DFT results

1. Ba2CdS3 (Pnma, orthorhombic), at T = 300 K: r2SCAN+rVV10 lattice thermal conductivity within one 100 nm grain (a) 1.3 W/(m K), lattice thermal conductivity within one 100 nm grain (b) 2.0 W/(m K), lattice thermal conductivity within one 100 nm grain (c) 1.0 W/(m K)
2. CsYZnSe3 (Cmcm, orthorhombic): r2SCAN+rVV10 mean phonon frequency (Cs) 58 cm-1, mean phonon frequency (Y) 141 cm-1, mean phonon frequency (Zn) 142 cm-1, mean phonon frequency (Se) 138 cm-1